Simulation summary

Q: What does ωB97X-D3(BJ) give for the gas-phase protolysis Ir(acac)(CO)2 + CH3CH(CH3)OH → Ir(CH3CH(CH3)O)(CO)2 + Hacac (Hacac: acetylacetone (enol), acac: acetylacetonate)?
A: The d(Ir-O) for the reacting bond of reactant 1 is 2.04 Å, the MBO of the reacting Ir–O bond in reactant 1 is 0.94, the atomic charge of Ir in the first reactant from Hirshfeld population analysis is 0.09 e, the reacting H-O bond distance in reactant 2 is 0.96 Å and the BO_Mayer(H–O) of the reacting bond in reactant 2 is 0.98.

Q: What does ωB97X-D3(BJ) give for the gas-phase protolysis Ir(acac)3 + HI → Ir(acac)2I + Hacac (Hacac: acetylacetone (enol), acac: acetylacetonate)?
A: The d(Ir-O) for the reacting bond of reactant 1 is 2.01 Å, the MBO of the reacting Ir–O bond in reactant 1 is 1.12, the atomic charge of Ir in the first reactant from Hirshfeld population analysis is 0.36 e, the reacting H-I bond distance in reactant 2 is 1.61 Å and the BO_Mayer(H–I) of the reacting bond in reactant 2 is 0.99.

Q: What does ωB97X-D3(BJ) give for the gas-phase protolysis Ir(CH2CHCHCH2)Cp + CH3OH → Ir(CH2CHCHCH2)(CH3O) + CpH?
A: The interatomic distance R(Ir-O) of the newly created bond in the first product is 1.87 Å, the first-product Mayer bond order for the newly created Ir–O bond is 0.93, the Hirshfeld atomic charge of iridium in product 1 is 0.21 e, the H–C internuclear separation for the new bond in the second-listed product is 1.11 Å and the Mayer bond order between the newly bonded H and C atoms in the second product is 0.92.

Task: estimate the ωB97X-D3(BJ) result for an intermediate of the gas-phase ligand exchange Ir(hfac)(CO)2 + AlCl3 → IrCl(CO)2 + Al(hfac)Cl2 (singlet, with both the old and the new bonds; hfac: hexafluoroacetylacetonate).
Answer: length of the Ir–O bond that is cleaved in the reaction 2.09 Å, bond order (Mayer) of the Ir–O bond broken on going from reactants to products 0.28, length of the Al–Cl bond that is cleaved in the reaction 2.24 Å, bond order (Mayer) of the Al–Cl bond broken on going from reactants to products 0.78, iridium–chlorine distance for the bond that the reaction forms 2.40 Å and Ir-Cl Mayer bond order (bond formed by the reaction) 0.44